Q: What does DFT-PBE give for Na3YBr6 (P-31m)?
A: The magnetization M is 0.00 μ_B/atom.

Task: estimate the DFT-HSE06 result for IrTaO4 (Imma).
Answer: calculated energy gap 1.77 eV

Q: What does r²SCAN with spin-orbit coupling give for rocksalt lead monotelluride (Fm-3m)?
A: The VBM spin splitting (r2SCAN) is 0.000 meV, the Rashba spin-orbit coupling strength at the top of the valence band in r2SCAN is 0.00 eV Å, the CBM spin splitting (r2SCAN) is 0.000 meV, the Rashba coupling strength αR at the bottom of the conduction band in r2SCAN is 0.00 eV Å and the ΔE_valley (VBM, r2SCAN) is 0.000 meV.

Task: estimate the PBEsol+DMFT at 600 K with a fixed double counting result for C15 Co2Hf (Fd-3m) (double counting: fixed, kelvin: 600).
Answer: magnetic-ion contribution to the states at the poorer edge of the DMFT gap (0 if there is no gap or a wide band sets it) 0.0 %

Q: What does PBEsol+U+V (U and V by linear response) give for inverse spinel cupric ferrite (Imma) (element: Fe)?
A: The maximum local magnetic moment (PBEsol+U+V) is 3.88 Bohr magnetons.

Q: What does DFT-r2SCAN give for rhombohedral Co4Na3O8 (R-3m)?
A: The ρ_calc is 4.89 g/cm^3, the decomposition energy ΔEd (compound minus competing phases) is 5 meV per atom and the E_coh is 4.52 eV per atom.

Q: What does DFT-r2SCAN give for tetragonal Bi2Eu (I41/amd)?
A: The shear modulus of elasticity is 21 GPa and the Young modulus is 53 GPa.

Task: estimate the r²SCAN+rVV10 result for AgCrP2Se6 (C2).
Answer: average volume per atom 23.3 Å³ per atom